formula & symmetry & system & method & remark & result \\
\hline
HfN$_5$NbZr$_3$ & I4mm, no. 107 & - & r2SCAN meta-GGA & doubtful & average DOS within approximately ±0.4 eV of the Fermi level 0.343 states/eV per atom \\
Nb₂MoRu₄Ag & P4/mmm & - & r2SCAN meta-GGA & - & average DOS within approximately ±0.4 eV of the Fermi level 0.780 states/eV per atom \\
AgPdSc$_2$ & P4/mmm, no. 123 & - & OFR2 & - & average DOS within approximately ±0.4 eV of the Fermi level 0.778 states/eV per atom \\
AuCu3-type Al$_3$Pu & - & - & HSE12 & not the ground state & average DOS within approximately ±0.4 eV of the Fermi level 0.698 states/eV per atom; electron spin polarization in an energy window around E$_F$ 59.53 %; highest spin magnetic moment among all atomic sites 4.780 μB \\
AuGaPt$_6$ & P4/mmm, no. 123 & neutral Ga monovacancy, 32-atom supercell & HSE06 hybrid DFT & - & average DOS within approximately ±0.4 eV of the Fermi level 0.682 states/eV per atom \\
Bi$_2$La$_7$N$_2$Sb & I4/mmm, no. 139 & As replacing Bi, 1/4 substitution & DFT (PBEsol) & - & average DOS within approximately ±0.4 eV of the Fermi level 0.748 states/eV per atom \\
ZrNiCu4 & F-43m & V substituting for Zr, 12.5% V & HSE06 hybrid DFT & - & average DOS within approximately ±0.4 eV of the Fermi level 0.339 states/eV per atom \\
BaBi$_2$Zn$_2$ & P$\bar{3}$m1, no. 164 & Cd replacing Zn, 1/12 substitution & r2SCAN meta-GGA & - & average DOS within approximately ±0.4 eV of the Fermi level 0.073 states/eV per atom \\
beta-dichromium nitride & P$\bar{3}$1m, no. 162 & Ti replacing Cr, 1/18 substitution & SCAN & - & average DOS within approximately ±0.4 eV of the Fermi level 1.002 states/eV per atom \\
Cu17In2 & R-3m & Ni substituting for Cu (14-fold site), 1 in 34 & DFT (PBEsol) & - & average DOS within approximately ±0.4 eV of the Fermi level 0.365 states/eV per atom \\
Ag$_4$As$_3$Ba$_2$Sb & C222, no. 21 & Sn replacing As (5-fold site), 1/9 substitution & DFT (PBEsol) & - & average DOS within approximately ±0.4 eV of the Fermi level 0.344 states/eV per atom \\
CoGePd & P$\bar{6}$2m, no. 189 & neutral Ge monovacancy (next to 3 Co, 2 Ge and 6 Pd), 27-atom supercell & HISS & not the ground state & average DOS within approximately ±0.4 eV of the Fermi level 0.222 states/eV per atom; electron spin polarization in an energy window around E$_F$ -17.02 %; highest spin magnetic moment among all atomic sites 1.997 μB \\